Simulation summary

| Formula | Symmetry | Functional | Volume [Å³/atom] |
|---|---|---|---|
| Ru6Si | Cmcm | DFT-r2SCAN | 13.2 |